DFT results

With HSE06, we obtain for As on Si's site next to Zn on Si's site in diamond cubic Si [Fd-3m] (in its lowest form at each charge) (remark: the spin is unsure) a trace of the relaxation volume tensor for q = +1, E_F at the VBM of 5.8 Å3, a relaxation volume ΔV_rel of the +1 charge state, Fermi energy at the conduction band edge of 3.0 Å3, a sensitivity of the defect formation energy to biaxial tensile strain in the (001) plane, charge state +1, electron chemical potential at the VBM of -45 meV/%, a strain derivative of the defect formation energy for uniaxial stress along [110] (tensile strain positive), charge state +1, E_F at the VBM, minimum over defect orientations of -47 meV/% and a max ∂E_form/∂ε for [110] uniaxial stress, tension positive, maximum taken over orientations, charge state q = +1, ε_F = VBM of 5 meV/%.
With HSE06, we obtain for a Hg atom occupying an Al lattice site (HgAl) in alpha-aluminium oxide (most stable geometry for each charge state) (remark: not checked against measurements) a defect relaxation volume for q = 0 of 12.7 Å3.
With DD-r2SCAN, we obtain for B on C's site next to N on C's site in C [Fd-3m] (in its lowest form at each charge) a trace of the relaxation volume tensor for q = -1, E_F at the VBM of 3.2 Å3, a relaxation volume ΔV_rel of the -1 charge state, Fermi energy at the conduction band edge of 2.3 Å3, a lowest (most negative or least positive) strain derivative of the formation energy among defect orientations, (001) biaxial tension, charge state -1, Fermi level at the valence band maximum of -179 meV/%, an upper bound over defect orientations of the formation energy change per unit tensile biaxial strain in the (001) plane, charge -1, Fermi level at VBM of -138 meV/%, a strain derivative of the defect formation energy for uniaxial stress along [110] (tensile strain positive), charge state -1, E_F at the VBM, minimum over defect orientations of -170 meV/% and a max ∂E_form/∂ε for [110] uniaxial stress, tension positive, maximum taken over orientations, charge state q = -1, ε_F = VBM of -1 meV/%.
Calculations on O_i diffusion in hafnium (Hf) [P63/mmc, #194] (highest saddle point along the three-dimensional migration path, O with 3 Hf in its first coordination shell) with r2SCAN (remark: rough, from a coarse k-mesh) yield a defect relaxation volume of 10.7 Å3.
Calculations on Cu at a substitutional site (CuNi) in nickel (Ni) with PBEsol (remark: the same calculation in RPBE missed its lab check) yield a defect relaxation volume of 0.8 Å3, a dE_f/dε for biaxial strain in the (111) plane, tension positive of -16 meV/% and a dE_f/dε (uniaxial stress ∥ [100], tensile ε > 0) of -3 meV/%.
With r2SCAN, we obtain for a P atom occupying a Mo lattice site (PMo) in trimolybdenum silicide (Mo3Si) [Pm-3n, #223] a ΔV_rel, 216-site supercell of -0.3 Å3, a separation between the defect atom and its nearest Mo neighbour of 2.35 angstrom, a displacement of the P defect atom from its site center of 0.57 angstrom and a net atomic charge of the P defect atom from Bader analysis of -0.92 e.
With r2SCAN, we obtain for a C-on-Si antisite (CSi) in 4H-silicon carbide [P63mc, #186] (most stable geometry for each charge state) (remark: not checked against measurements) a defect relaxation volume for q = 0 of -9.7 Å3, a rate of change of formation energy with (001) in-plane biaxial tensile strain at charge 0 of 253 meV/% and a strain derivative of the defect formation energy under uniaxial tension along [100], charge state 0 of 101 meV/%.
Calculations on a Ti atom occupying a Hf lattice site neighboring N in an interstitial position (Ti_Hf–N_i) in m-hafnium dioxide (most stable geometry for each charge state) with DD-r2SCAN (remark: not checked against measurements) yield a trace of the relaxation volume tensor for q = +1, E_F at the VBM of -4.0 Å3, a relaxation volume ΔV_rel of the +1 charge state, Fermi energy at the conduction band edge of -2.7 Å3, a sensitivity of the defect formation energy to biaxial tensile strain in the (001) plane, charge state +1, electron chemical potential at the VBM of 20 meV/% and a slope of defect formation energy vs. tensile strain, uniaxial stress along [100], charge +1, Fermi level at the valence band edge of 55 meV/%.
Calculations on Al on Ni's site in Al3Ni [Pnma] with r2SCAN yield a ΔV_rel, 128-site supercell of 11.9 Å3.
Calculations on a Ga atom occupying a Ti lattice site (GaTi) in rock-salt titanium monocarbide with PBEsol (remark: not checked against measurements) yield a defect relaxation volume of 1.5 Å3, a dE_f/dε for biaxial strain in the (001) plane, tension positive of -39 meV/% and a dE_f/dε (uniaxial stress ∥ [100], tensile ε > 0) of -16 meV/%.
With HSE06, we obtain for a Mg atom occupying a Ga lattice site (MgGa) in β-gallia (most stable geometry for each charge state) (remark: not checked against measurements) a trace of the relaxation volume tensor for q = +1, E_F at the VBM of 5.8 Å3 and a relaxation volume ΔV_rel of the +1 charge state, Fermi energy at the conduction band edge of 13.2 Å3.
Calculations on a Rh atom occupying a Ni lattice site (RhNi) in fluorite-type nickel disilicide with PBEsol (remark: not checked against measurements) yield a defect relaxation volume of 4.7 Å3, a dE_f/dε for biaxial strain in the (001) plane, tension positive of -27 meV/% and a dE_f/dε (uniaxial stress ∥ [100], tensile ε > 0) of -8 meV/%.
Calculations on interstitial In in MgO [Fm-3m] (in the lowest form on its migration path) with HSE06 (remark: a rival form or path lies close; not checked against measurements) yield a trace of the relaxation volume tensor for q = +1, E_F at the VBM of 38.0 Å3 and a relaxation volume ΔV_rel of the +1 charge state, Fermi energy at the conduction band edge of 48.4 Å3.
With r2SCAN, we obtain for a Si atom occupying a Ga lattice site neighboring a Ga monovacancy (SiGa–VGa) in CuAu-I ordered In0.5Ga0.5As (ordered alloy, lowest-energy configuration for each charge state) (remark: not checked against measurements) a trace of the relaxation volume tensor for q = -1, E_F at the VBM of -17.6 Å3, a relaxation volume ΔV_rel of the -1 charge state, Fermi energy at the conduction band edge of -33.0 Å3, a sensitivity of the defect formation energy to biaxial tensile strain in the (001) plane, charge state -1, electron chemical potential at the VBM of 50 meV/%, a min ∂E_form/∂ε for uniaxial stress along tetragonal [100], tension positive, minimum taken over orientations, charge state q = -1, ε_F = VBM of 23 meV/% and a max. dE_f/dε over orientations (uniaxial stress ∥ [100], tetragonal cell, tensile ε > 0, q = -1, E_F = E_VBM) of 26 meV/%.
With r2SCAN, we obtain for a B atom occupying a Ga lattice site neighboring a Li atom occupying a Ga lattice site (BGa–LiGa) in gallium(III) nitride (GaN) (most stable geometry for each charge state) (remark: not checked against measurements) a trace of the relaxation volume tensor for q = -1, E_F at the VBM of -10.9 Å3, a relaxation volume ΔV_rel of the -1 charge state, Fermi energy at the conduction band edge of -16.6 Å3, a sensitivity of the defect formation energy to biaxial tensile strain in the (001) plane, charge state -1, electron chemical potential at the VBM of 217 meV/%, a strain derivative of the defect formation energy for uniaxial stress along [100] (tensile strain positive), charge state -1, E_F at the VBM, minimum over defect orientations of 49 meV/% and a max ∂E_form/∂ε for [100] uniaxial stress, tension positive, maximum taken over orientations, charge state q = -1, ε_F = VBM of 93 meV/%.
With DD-r2SCAN, we obtain for Co on Ga's site in zinc-blende GaP [F-43m] (in its lowest form at each charge) (remark: not checked against measurements) a defect relaxation volume for q = 0 of -4.1 Å3, a rate of change of formation energy with (001) in-plane biaxial tensile strain at charge 0 of 27 meV/%, a strain derivative of the defect formation energy for uniaxial stress along [110] (tensile strain positive), charge state 0, minimum over defect orientations of -9 meV/% and a strain sensitivity of the defect formation energy under [110] uniaxial tensile stress, signed maximum over orientations (q = 0) of 35 meV/%.
Calculations on Ag on Ga's site in InGaZnO4 [P2/m] (with its cations ordered, in its lowest form at each charge) with HSEsol (remark: not checked against measurements) yield a defect relaxation volume for q = 0 of 6.1 Å3, a rate of change of formation energy with (001) in-plane biaxial tensile strain at charge 0 of -165 meV/% and a strain derivative of the defect formation energy under uniaxial tension along [100], charge state 0 of -45 meV/%.
Calculations on Cd on Ir's site in Ir [Fm-3m] with r2SCAN yield a ΔV_rel, 216-site supercell of 4.1 Å3, a separation between the defect atom and its nearest Ir neighbour of 2.77 angstrom and a net atomic charge of the Cd defect atom from Bader analysis of 0.63 e.
With RPBE, we obtain for B in an interstitial position (B_i) in hcp cobalt [P63/mmc, #194] (in the lowest-energy configuration along its migration path) (remark: this method missed its lab check) a defect relaxation volume of 8.3 Å3.
Calculations on interstitial Rh in β-Si3N4 [P63/m] (in its lowest form at each charge) with r2SCAN (remark: not checked against measurements) yield a trace of the relaxation volume tensor for q = -1, E_F at the VBM of 2.9 Å3, a relaxation volume ΔV_rel of the -1 charge state, Fermi energy at the conduction band edge of 0.6 Å3, a sensitivity of the defect formation energy to biaxial tensile strain in the (001) plane, charge state -1, electron chemical potential at the VBM of 40 meV/%, a strain derivative of the defect formation energy for uniaxial stress along [100] (tensile strain positive), charge state -1, E_F at the VBM, minimum over defect orientations of 0 meV/% and a max ∂E_form/∂ε for [100] uniaxial stress, tension positive, maximum taken over orientations, charge state q = -1, ε_F = VBM of 25 meV/%.
With HSE06, we obtain for a C atom occupying an O lattice site neighboring an O monovacancy (CO–VO) in ordered Hf0.5Zr0.5O2 [Pc, #7] (ordered alloy, lowest-energy configuration for each charge state) (remark: not checked against measurements) a trace of the relaxation volume tensor for q = +2, E_F at the VBM of 3.4 Å3, a relaxation volume ΔV_rel of the +2 charge state, Fermi energy at the conduction band edge of 6.8 Å3, a sensitivity of the defect formation energy to biaxial tensile strain in the (001) plane, charge state +2, electron chemical potential at the VBM of -55 meV/% and a slope of defect formation energy vs. tensile strain, uniaxial stress along [100], charge +2, Fermi level at the valence band edge of -7 meV/%.
With r2SCAN, we obtain for F trapped at a vacancy of Si in TiSi2 [Cmcm] (the lowest of the inequivalent Si sites, F next to 3 Ti and 3 Si) (remark: rough, from a coarse k-mesh) a defect relaxation volume of 2.3 Å3.
With DD-r2SCAN, we obtain for a Cu atom occupying a Si lattice site (CuSi) in sinoite (disilicon dinitride oxide) (most stable geometry for each charge state) (remark: not checked against measurements) a trace of the relaxation volume tensor for q = -2, E_F at the VBM of 13.8 Å3 and a relaxation volume ΔV_rel of the -2 charge state, Fermi energy at the conduction band edge of -6.4 Å3.
Calculations on Br in an interstitial position (Br_i) in bixbyite indium sesquioxide [Ia-3, #206] (in the lowest-energy configuration along its migration path) with HSE06 (remark: a rival form or path lies close; not checked against measurements) yield a trace of the relaxation volume tensor for q = +1, E_F at the VBM of 24.6 Å3 and a relaxation volume ΔV_rel of the +1 charge state, Fermi energy at the conduction band edge of 30.5 Å3.
With PBEsol, we obtain for interstitial Ga in diamond-cubic Ge [Fd-3m] (in the lowest form on its migration path) (remark: the same calculation in r2SCAN missed its lab check) a trace of the relaxation volume tensor for q = +1, E_F at the VBM of 22.1 Å3 and a relaxation volume ΔV_rel of the +1 charge state, Fermi energy at the conduction band edge of 29.2 Å3.
Calculations on a F atom occupying an O lattice site (FO) in anatase (titania) (most stable geometry for each charge state) with DD-r2SCAN (remark: not checked against measurements) yield a trace of the relaxation volume tensor for q = +1, E_F at the VBM of 2.0 Å3, a relaxation volume ΔV_rel of the +1 charge state, Fermi energy at the conduction band edge of 1.7 Å3, a sensitivity of the defect formation energy to biaxial tensile strain in the (001) plane, charge state +1, electron chemical potential at the VBM of -11 meV/%, a strain derivative of the defect formation energy for uniaxial stress along [100] (tensile strain positive), charge state +1, E_F at the VBM, minimum over defect orientations of -8 meV/% and a max ∂E_form/∂ε for [100] uniaxial stress, tension positive, maximum taken over orientations, charge state q = +1, ε_F = VBM of -1 meV/%.
With r2SCAN, we obtain for interstitial N in TaC [Fm-3m] (most stable site, N next to 1 C) (remark: rough, from a coarse k-mesh) a defect relaxation volume of 10.5 Å3.
With DD-r2SCAN, we obtain for a Hf atom occupying an Al lattice site neighboring an O atom occupying a N lattice site (HfAl–ON) in aluminum nitride (AlN) (most stable geometry for each charge state) (remark: not checked against measurements) a defect relaxation volume for q = 0 of 11.9 Å3, a rate of change of formation energy with (001) in-plane biaxial tensile strain at charge 0 of -222 meV/%, a strain derivative of the defect formation energy for uniaxial stress along [100] (tensile strain positive), charge state 0, minimum over defect orientations of -80 meV/% and a strain sensitivity of the defect formation energy under [100] uniaxial tensile stress, signed maximum over orientations (q = 0) of -78 meV/%.
With r2SCAN, we obtain for interstitial Cl in Al2Ti [Cmmm] (with the a axis shorter than b) (remark: a host atom left its site as it relaxed) a ΔV_rel, 216-site supercell of 25.2 Å3, a separation between the defect atom and its nearest Al neighbour of 2.15 angstrom and a net atomic charge of the Cl defect atom from Bader analysis of -1.43 e.
Calculations on off-center substitutional B at the Si site in ruthenium monosilicide (RuSi) [Pm-3m, #221] with r2SCAN yield a ΔV_rel, 216-site supercell of -2.0 Å3, a separation between the defect atom and its nearest Ru neighbour of 2.14 angstrom, a displacement of the B defect atom from its site center of 0.83 angstrom and a net atomic charge of the B defect atom from Bader analysis of -0.14 e.
With PBEsol, we obtain for Sb at a substitutional site (SbAg) in elemental silver (Ag) (remark: this method missed its lab check) a defect relaxation volume of 7.9 Å3, a dE_f/dε for biaxial strain in the (111) plane, tension positive of -66 meV/% and a dE_f/dε (uniaxial stress ∥ [100], tensile ε > 0) of -9 meV/%.
With r2SCAN, we obtain for a Si monovacancy (VSi) in tantalum disilicide (TaSi2) [P6222, #180] a ΔV_rel, 243-site supercell of -1.2 Å3 and a vacancy-to-nearest-Si distance of 2.45 angstrom.